First-principles data

We ran DFT-LDA on t-ZrO2:Sr (P42/nmc) with 3.12% Sr on the cation sublattice and 1.56% charge-compensating V_O on the O sublattice (in-plane cell vectors of the polar phase's (111) plane scaled by 0% biaxial strain, own orientation of lowest energy, one special quasi-random Zr31SrO63 cell) (remark: not checked against measurements) and found that its shortest edge of the pseudocubic cell is 5.052 Å, its middle edge of the pseudocubic cell is 5.057 Å and its longest edge of the pseudocubic cell is 5.132 Å.
When a 6-atom nickel nucleus on the clean monoclinic HfO2(-111) surface (not reacted with the substrate) is calculated with DFT (PBEsol) (remark: the same calculation in r2SCAN+rVV10 missed its lab check; the flat form isn't level), the energy of the heaped or upright form less the flat-lying form is -0.81 eV.
When a two-atom system of uncharged Li and Au in free space (lowest-lying state found, central collision (b = 0), energy in the centre-of-mass frame) is calculated with scalar-relativistic MP2 (remark: not checked against measurements), the distance of closest approach (at 1000 eV) is 0.358 Å and the distance of closest approach (at 3000 eV) is 0.2238 Å.
When O* on Mo(110) with 12.5 pre-adsorbed CO* per nm² (A = 1.12 nm²) is calculated with optB88-vdW//rev-vdW-DF2 (remark: the same calculation in rev-vdW-DF2 missed its lab check on clean surfaces), the formation energy (against H2O(g) and H2(g)) is -0.86 eV and the change in adsorption energy from the clean surface (positive if weaker) is 1.05 eV.
When the reaction C2H5Cl(g) → CH2Cl(g) + CH3(g) (parent molecule: chloroethane) is calculated with r2SCAN-D4//ωB97X-D3(BJ) (remark: not checked against measurements), the bond dissociation energy at 0 K is 3.40 eV.
We ran hybrid DFT (HSE06) on an O vacancy holding one H (charge 0; as H on metal; the missing O was bonded to 2 In and 1 Ga; nearest metals In at 1.8 Å, Ga at 1.9 Å, In at 2.4 Å, Ga at 3.2 Å and Ga at 3.3 Å) in amorphous In-Ga-O with In:Ga = 1:2 (remark: not checked against measurements; a learned potential made the glass; it may ionize in a larger cell) and found that its energy relative to the mean of the two neighbouring charge states (positive if this form is never stable) is 0.98 eV.
When the reaction CH3* → CH3(g) (desorption of a radical) at a surface Ga atom on otherwise clean (2×4)-reconstructed (001) surface of GaP with mixed dimers (with a bare neighbouring P atom, 2.36 nm² surface cell) is calculated with r2SCAN+rVV10, the length of the Ga-C bond before it breaks is 1.97 Å.
We ran r2SCAN+rVV10 on a Si atom (in I3Si; bonded to 3 I, and to O of the surface) of reacted SiI4 (split into I3Si (on O) and I (with no bond to the surface)) on amorphous Al2O3 with 7.2 OH per nm² (coverage 0.90 per nm²) (remark: one small patch, and a learned potential made the glass; the surface is metastable, as it has a lower form; other products may be lower) and found that its shortest bond length Si-I is 2.41 Å, its longest bond length Si-I is 2.45 Å, its bond length Si-O (to the surface) is 1.68 Å and its height above the adsorbate-free surface's top heavy atom is 0.9 Å.
When the ligand transfer O* + NbF5 → O-NbF4* + F*, which hands F to a top Si atom (originally bonded to 4 O) on amorphous SiO2 with 1.4 free OH groups per square nanometre (cell area 1.45 nm²) is calculated with HSE06-D3(BJ)//r2SCAN+rVV10 (remark: not checked against measurements; one patch of a glass that a learned potential made; the site is in a strained three-membered ring; the surface is metastable, as it has a lower form), the adsorption energy before reaction (negative if bound) is -1.03 eV, the reaction energy (from the separated reactants to the product) is -1.51 eV and the reaction energy (from the separated reactants to the product, at the best site found) is -2.36 eV.
We ran DFT-LDA on beryllium-doped ZrO2 in the polar Pca2_1 phase, Be on 3.12% of cation sites with compensating V_O on 1.56% of O sites (stress-free, one Zr31BeO63 SQS, homogeneous ferroelectric reversal along the tetragonal-mediated path) (remark: not checked against measurements) and found that its switching barrier is 19.0 meV per formula unit, its energy of the reversed state relative to the start, with the dopants left in place is 3.8 meV per formula unit and its spontaneous polarization (half the charge switched along c) is 51.6 μC/cm².
When P_O in bixbyite indium oxide (Ia-3) (μ_tot(q = +2) = 1 μB, μ_tot(q = +1) = 0 μB) is calculated with HSE06 + one-dimensional multiphonon theory (remark: it has rearranged away from the named sites; one charge is never the lowest (negative U); other routes probably dominate; such values missed their lab check badly, and real capture can be far faster), the direct multiphonon capture cross-section at 300 K (electron capture at charge +2) is 6.3e-15 cm², the direct multiphonon capture cross-section at 150 K (electron capture at charge +2) is 1.2e-14 cm², the direct multiphonon capture cross-section at 450 K (electron capture at charge +2) is 4.2e-15 cm², the direct multiphonon capture coefficient at 300 K (electron capture at charge +2) is 1.6e-07 cm³/s and the activation energy of the capture cross-section near 300 K (electron capture at charge +2) is -0.03 eV.
We ran RPBE on rescaled r2SCAN geometries on an unsupported 0.4-nm-thick nanosheet with (001) faces, made of dimolybdenum nitride (Mo2N) (I41/amd) (6 atomic layers, 300 K, current along the more conductive in-plane <100> axis) (remark: not checked against measurements) and found that its ballistic conductance per width (Fermi level shifted by -0.2 eV) is 3.18 G₀/nm, its ballistic conductance per width (Fermi level shifted by -0.1 eV) is 3.36 G₀/nm, its ballistic conductance per width (Fermi level shifted by +0.1 eV) is 5.03 G₀/nm and its ballistic conductance per width (Fermi level shifted by +0.2 eV) is 5.05 G₀/nm.
When a single H trapped at an O vacancy in amorphous Ga–Zn–O with an Ga:Zn cation ratio of 1:2 (avg. of 4 sites, NN = 2 Ga + 1 Zn, εF at CBM, vs. 1/2 O2 and 1/2 H2) is calculated with hybrid DFT (HSE06) (remark: a learned potential made the glass; not checked against measurements), the formation energy (charge +1) is 3.76 eV.
We ran r2SCAN+rVV10//rev-vdW-DF2 on (CH3)3CNH2(ad) on a Ru(0001) slab preloaded with 1.9 C5H4Et groups per nm² (A = 1.59 nm²) (remark: the same calculation in rev-vdW-DF2 missed its lab check on clean surfaces) and found that its adsorption energy (negative if bound) is -1.18 eV.
We ran PBE0-D3(BJ)//ωB97X-D3(BJ) on the reaction TiCl4(AsH3)(g) → TiCl4(g) + AsH3(g) (remark: not checked against measurements) and found that its bond dissociation energy at 0 K is 0.12 eV.
We ran ωB97M-V/SMD//B3LYP-D4 with no outer waters on the aqueous conversion of [Co(C2H8N2)(OH)(H2O)2]⁺ (trigonal bipyramidal, quartet, ligand bound by 2 amine N) to [Co(C2H8N2)(OH)(H2O)]⁺ (tetrahedral, quartet, ligand bound by 2 amine N) (balanced by liquid water; ligand, in any protonation state: ethylenediamine) (remark: not checked against measurements) and found that its standard Gibbs energy change at 25 °C is 3.4 kJ/mol.
We ran a mean-field microkinetic model on rev-vdW-DF2 (worse than guessing on published processes) on thermal ALD of Ir on Ir(111) from Ir(MeCp)(chd), then O3, then H2 (doses: 10 Pa for 2 s then 100 Pa for 10 s then 100 Pa for 10 s, with 5 s purges, chd: 1,3-cyclohexadiene) (remark: this model missed its lab check; the model has no sink for the precursor's carbon, so any that stays limits growth; the precursor may go on decomposing, so the real window may end far lower; the film may be impure) and found that its lowest temperature of the ALD window (scanned from 50 to 400 °C) is 100 °C.
We ran r2SCAN+rVV10 on monoclinic (P21/c) HfO2 with La on 6.25% of the cation sites and F on 3.12% of the anion sites (stress-free, one quasi-random Hf30La2O62F2 cell) (remark: not checked against measurements) and found that its mean optical permittivity is 4.50.
We ran ωB97M-V//ωB97X-D3(BJ) on the gas-phase dissociation SnH2I⁺ → SnH2⁺ (as loosely held pieces) + I (remark: not checked against measurements) and found that its dissociation energy at 0 K is 1.80 eV.
When a Ga atom (bonded to 4 O; 3.91 Å from the defect) at an O vacancy (charge 0; the missing O was bonded to 2 In and 1 Ga; nearest metals In at 1.0 Å, In at 2.2 Å, Ga at 2.9 Å, Ga at 3.4 Å and Zn at 3.7 Å) in amorphous InGaZnO4 (cooled at 270 K/ps) is calculated with DFT (r2SCAN) (remark: such values missed their lab check; a learned potential made the glass; the structure isn't a minimum in HSE06), the quadrupole coupling C_Q of ⁷¹Ga is 24.1 MHz and the field-gradient asymmetry η is 0.48.
We ran LC-ωPBE-D3(BJ)/SMD//B3LYP-D4 on the aqueous cleavage of the Si-O bond of SiF3-OSi(OH)2F (a cluster model of SiO2) by HF with H3O⁺ (3 further explicit waters, etchant at 1 mol/L, its parts already together, associative path) (remark: this method missed its lab check) and found that its Gibbs energy of the reactant complex relative to the separated reactants (25 °C) is 26.7 kJ/mol, its Gibbs energy of the first transition state relative to the separated reactants (Si-F forms and H transfer, 25 °C) is 47.0 kJ/mol, its Gibbs energy of the first intermediate relative to the separated reactants (adduct, 25 °C) is 21.7 kJ/mol, its Gibbs energy of the second transition state relative to the separated reactants (Si-O forms, 25 °C) is 48.6 kJ/mol, its Gibbs energy of the second intermediate relative to the separated reactants (adduct, 25 °C) is 38.2 kJ/mol and its Gibbs energy of the third intermediate relative to the separated reactants (adduct, 25 °C) is 31.5 kJ/mol.
When Al on W's site in a stack of monoclinic HfO2(010) between W(110) electrodes (in the electrode's outer plane at interface 1, at a site bonded to 2 O + 8 W, 9.4×10¹³ per cm²) is calculated with DFT (PBEsol) (remark: one site in one model; includes another atom's leaving its site; includes a wider rearrangement of the stack; not checked against measurements), the formation energy at the electrode's Fermi level (against fcc Al and bcc W) is -1.03 eV.
We ran scalar-relativistic Hartree-Fock on a two-atom system of uncharged Na and Sn in free space (lowest electronic state found, relative to the separated-atom limit) (remark: not checked against measurements) and found that its interaction energy (0.25 Å apart) is 6115.8 eV, its interaction energy (0.3 Å apart) is 4042.4 eV, its interaction energy (0.35 Å apart) is 2823.7 eV, its interaction energy (0.4 Å apart) is 2020.1 eV, its interaction energy (0.45 Å apart) is 1458.0 eV and its interaction energy (0.5 Å apart) is 1070.4 eV.
When tetrakis(dimethylamido)hafnium adsorbed on a full inhibitor layer of butyl(dimethylamino)dimethylsilane (bound by SiMe2(nBu)(NMe2) → SiC8H20N* + ½ H2; 1.3 per nm²), less one molecule per cell, on clean Cu(111) surface (surface cell area 1.48 nm², p = 10 Pa) is calculated with transition-state theory on rev-vdW-DF2//r2SCAN+rVV10 (remark: not checked against measurements; with estimated vibrations), the log10 of the equilibrium fractional coverage by the intact molecule, ignoring reactions (250 °C) is -9.0.